fourth transition state in the aqueous cleavage of the Si-N bond of Si(NH2)F2-NHSiH3 (a cluster model of silicon nitride) by F⁻ with NH4⁺, 3 further explicit waters, etchant at 1 mol/L, its parts already together, associative path; at this point: H transfer by ωB97M-V/SMD//B3LYP-D4 -> WBI of the Si–N bond to the leaving group 0.54, IAO charge on the central Si atom 1.90 e, IAO atomic charge on the departing N atom -1.05 e
the first transition state in the aqueous cleavage of the Si-N bond of Si(NHSiH3)(NH2)2-NH2 (a cluster model of silicon nitride) by H2PO4⁻, 3 further explicit waters, etchant at 1 mol/L, associative path; at this point: Si-O forms by ωB97M-V/SMD//B3LYP-D4 -> WBI of the Si–N bond to the leaving group 0.53, IAO charge on the central Si atom 1.74 e, IAO atomic charge on the departing N atom -0.79 e, Wiberg index for the partially formed Si-O bond 0.17
second intermediate in the aqueous cleavage of the Si-N bond of Si(SiH3)2(NH2)-NHSiH3 (a cluster model of silicon-rich nitride) by HF2⁻, 3 further explicit waters, etchant at 1 mol/L, associative path; at this point: adduct by ωB97M-V/SMD//B3LYP-D4 -> WBI of the Si–N bond to the leaving group 0.59, IAO charge on the central Si atom 1.21 e, IAO atomic charge on the departing N atom -1.15 e
the intermediate in the aqueous cleavage of the Si-N bond of Si(CH3)2(NH2)-NHSiH3 (a cluster model of SiCN) by water, 3 further explicit waters, in pure water, associative path; at this point: adduct by ωB97M-V/SMD//B3LYP-D4 -> WBI of the Si–N bond to the leaving group 0.74, IAO charge on the central Si atom 1.60 e, IAO atomic charge on the departing N atom -1.15 e, Wiberg index of the Si–O bond just formed 0.57
the first transition state in the aqueous cleavage of the Si-N bond of Si(OH)3-NHSiH3 (a cluster model of silicon nitride) by OH⁻, no further explicit waters, etchant at 1 mol/L, associative path; at this point: Si-O forms by ωB97M-V/SMD//B3LYP-D4 -> WBI of the Si–N bond to the leaving group 0.74, IAO charge on the central Si atom 1.86 e, IAO atomic charge on the departing N atom -1.21 e, Wiberg index for the partially formed Si-O bond 0.19
transition state 4 for NH3-aided hydrolytic Si-N bond scission in Si(NH2)F2-N(SiH3)2, a cluster model of SiN_x, in water, 3 further explicit waters, etchant at 1 mol/L, associative path; at this point: Si-O forms by ωB97M-V/SMD//B3LYP-D4 -> WBI of the Si–N bond to the leaving group 0.65, IAO charge on the central Si atom 1.88 e, IAO atomic charge on the departing N atom -1.34 e, Wiberg index for the partially formed Si-O bond 0.14
second transition state for Si–N bond breaking in aqueous silicon nitride etching by H2O with the aid of NH3 (cluster model Si(OH)2F-NHSiH3), 3 further explicit waters, etchant at 1 mol/L, associative path; at this point: H transfer by ωB97M-V/SMD//B3LYP-D4 -> WBI of the Si–N bond to the leaving group 0.52, IAO charge on the central Si atom 1.88 e, IAO atomic charge on the departing N atom -1.07 e
the second transition state in the aqueous cleavage of the Si-N bond of Si(OSiH3)2(NH2)-NHSiH3 (a cluster model of silicon oxynitride) by OH⁻ with N(CH3)4⁺, 3 further explicit waters, etchant at 1 mol/L, its parts already together, associative path; at this point: Si-N breaks and 2 H transfers by ωB97M-V/SMD//B3LYP-D4 -> WBI of the Si–N bond to the leaving group 0.47, IAO charge on the central Si atom 1.77 e, IAO atomic charge on the departing N atom -1.05 e
first intermediate (INT1) in the aqueous reaction of H3PO4 with SiF3-NHSiF3 (silicon nitride cluster model, Si-N scission), 3 further explicit waters, etchant at 1 mol/L, associative path; at this point: adduct by ωB97M-V/SMD//B3LYP-D4 -> WBI of the Si–N bond to the leaving group 0.72, IAO charge on the central Si atom 2.00 e, IAO atomic charge on the departing N atom -1.22 e, Wiberg index of the Si–O bond just formed 0.44